Simulation summary

SbB2NAs2 (Imm2, no. 44) was studied in DFT-HSE06, where its calculated bandgap energy equals 0.00 eV. Within SCAN+rVV10, ScSbSeTe2 (R3m) is found to have a formation energy of -0.85 eV per atom. Within DFT-PBEsol, a nanosheet of ordered W0.5Mo0.5S1.5Te0.5 is found to have an electron band mass of 0.51 m0. SrGe3Te4 (Pm, no. 6) was studied in MACE-MPA-0 (machine-learned potential), where its Hill-averaged shear modulus G_H equals 12.97 GPa, its aggregate Young's modulus Y (VRH) equals 33.91 GPa, its isotropic Poisson ratio (VRH) equals 0.307, its polycrystalline longitudinal elastic wave velocity v_l equals 2.905 km/s, its shear sound speed (polycrystalline) equals 1.533 km/s and its Debye temperature derived from elastic moduli equals 163.0 K.